Calculated properties

* 4H-SiC, Ta incorporated on the C sublattice, 4H polytype, quasi-cubic (k) C site, charge +1, Ta relaxed off the site: DFT-r2SCAN distance from Ta to Si (the 4th nearest Si among the neighbors of Ta and of its starting site) 2.66 Å, stretching force constant between Ta and Si (the 4th nearest Si among the neighbors of Ta and of its starting site) 5.8 eV/Å²